Simulation summary

Compound & Symmetry & Case & Method & Remark & Result \\
\hline
3R-NbSe2 & R3m, no. 160 & (0001) in-plane biaxial strain of -1.5% & PBE+D3(BJ) & - & mean density of states in a window of roughly ±0.2 eV centred on EF 0.834 states/eV per atom; mean Fermi velocity ⟨vF⟩ 2.667 10⁵ m/s; strain energy per atom 6.347 meV/atom; average in-plane stress (σxx + σyy)/2 (tensile > 0) -2.998 GPa \\
tantalum manganese carbide TaMnC & I-4m2, no. 119 & - & DFT (PBEsol) & not the ground state & mean density of states in a window of roughly ±0.2 eV centred on EF 0.659 states/eV per atom; spin polarization ratio near the Fermi energy -23.77 %; largest single-site spin moment (m_max) 2.094 μ_B \\
GaBAsSb & Pmm2, no. 25 & - & DFT (LDA) & - & mean density of states in a window of roughly ±0.2 eV centred on EF 0.045 states/eV per atom \\
Ti2AlN & P63/mmc & -1% biaxial strain in the (10-10) plane & DFT (LDA) & - & mean density of states in a window of roughly ±0.2 eV centred on EF 0.451 states/eV per atom \\
NiAs-type MoN & - & - & LAK & - & mean density of states in a window of roughly ±0.2 eV centred on EF 0.434 states/eV per atom; mean Fermi velocity ⟨vF⟩ 7.388 10⁵ m/s \\
ordered TaSi0.5Ge0.5 & Immm, no. 71 & - & PW91 & - & mean density of states in a window of roughly ±0.2 eV centred on EF 0.471 states/eV per atom; mean Fermi velocity ⟨vF⟩ 6.744 10⁵ m/s \\
Nb2W2Mo & I4/mmm & +4.5% biaxial strain in the (001) plane, other dimensions held & LDA (VWN) & - & mean density of states in a window of roughly ±0.2 eV centred on EF 0.599 states/eV per atom \\
SnReSTe3 & P3m1, no. 156 & P = 2 GPa & r2SCAN+rVV10 & - & mean density of states in a window of roughly ±0.2 eV centred on EF 0.566 states/eV per atom \\
Ti2NiSi6 & Immm & on the lattice of Co2NiSi6 & DFT (PBE) & - & mean density of states in a window of roughly ±0.2 eV centred on EF 0.461 states/eV per atom \\
In2Ag3Sn2 intermetallic & C2/m, no. 12 & - & PBE+SOC & - & mean density of states in a window of roughly ±0.2 eV centred on EF 0.340 states/eV per atom \\
Fe7Pt intermetallic & Im-3m, no. 229 & lattice fixed to that of Fe7Co & LAK & - & mean density of states in a window of roughly ±0.2 eV centred on EF 0.431 states/eV per atom; spin polarization ratio near the Fermi energy -49.31 %; largest single-site spin moment (m_max) 2.990 μ_B \\
cobalt gold antimonide Co3Au3Sb2 & P4mm, no. 99 & - & DFT (PBEsol) & - & mean density of states in a window of roughly ±0.2 eV centred on EF 0.979 states/eV per atom; spin polarization ratio near the Fermi energy -48.66 %; largest single-site spin moment (m_max) 1.525 μ_B \\